DFT results

hydroxylated (101) face of α-cristobalite (SiO₂) bearing 4.9 Q³ silanols per nm², etch step (*O)3SiH + HCl(g) → (*O)2SiHCl + *OH (HCl breaking the Si-O back bond), A_cell = 1.63 nm² by rev-vdW-DF2//r²SCAN+rVV10 (remark: not checked against measurements) -> pre-reaction adsorption energy (negative = favorable) -0.47 eV, energy of the product state with respect to the non-interacting reactants 0.68 eV, ΔE_rxn (separated reactants → product, best site found) 0.05 eV
Si(100)(2×1) with two H atoms per dimer (one on each Si), etch step (*O)2(*SiH)SiF + HF(g) → (*O)(*SiH)SiF2 + *OH (HF breaking the Si-O back bond; O inserted in two of its back bonds), A_cell = 1.18 nm² by HSE06-D3(BJ)//r²SCAN+rVV10 with a CCSD(T) cluster correction (remark: not checked against measurements) -> pre-reaction adsorption energy (negative = favorable) -0.32 eV, energy of the product state with respect to the non-interacting reactants -0.41 eV